Computed values

Compound & Case & Functional & Remark & Result \\
\hline
atomic Si adlayer on Ru(10-11) & periodic surface cell of 0.93 square nanometres & RPBE//rev-vdW-DF2 & - & mean energy of formation per adsorbate from SiH₄(g) and H₂(g) at 17.3 per nm² -0.82 eV; mean energy of formation per adsorbate from SiH₄(g) and H₂(g) at 19.4 per nm² -0.69 eV \\
Si-terminated C54-TiSi₂(111) with an adlayer of SiCl & periodic surface cell of 1.36 square nanometres & RPBE//rev-vdW-DF2 & not checked against measurements; the surface itself rearranges; at best metastable in rev-vdW-DF2 & average formation energy ΔE_form per adsorbed species at 5.9 adsorbates/nm², with gaseous SiH₄, HCl and H₂ as references -0.67 eV; average formation energy ΔE_form per adsorbed species at 11.0 adsorbates/nm², with gaseous SiH₄, HCl and H₂ as references -0.09 eV \\
adsorbed SiCl on the (111) surface of molybdenum & periodic surface cell of 1.2 square nanometres & rev-vdW-DF2 & - & average formation energy ΔE_form per adsorbed species at 0.8 adsorbates/nm², with gaseous SiH₄, HCl and H₂ as references -2.71 eV; average formation energy ΔE_form per adsorbed species at 5.8 adsorbates/nm², with gaseous SiH₄, HCl and H₂ as references -3.11 eV; average formation energy ΔE_form per adsorbed species at 6.7 adsorbates/nm², with gaseous SiH₄, HCl and H₂ as references -2.93 eV; average formation energy ΔE_form per adsorbed species at 7.5 adsorbates/nm², with gaseous SiH₄, HCl and H₂ as references -2.82 eV; average formation energy ΔE_form per adsorbed species at 10.0 adsorbates/nm², with gaseous SiH₄, HCl and H₂ as references -2.41 eV; average formation energy ΔE_form per adsorbed species at 10.8 adsorbates/nm², with gaseous SiH₄, HCl and H₂ as references -2.29 eV \\
an adlayer of EtCp on Rh(111) & 1.01 nm² cell & optB88-vdW//rev-vdW-DF2 & not checked against measurements & mean energy of formation per adsorbate from CH₄(g) and H₂(g) at 1.0 per nm² 4.65 eV; mean energy of formation per adsorbate from CH₄(g) and H₂(g) at 2.0 per nm² 4.77 eV; mean energy of formation per adsorbate from CH₄(g) and H₂(g) at 3.0 per nm² 5.06 eV \\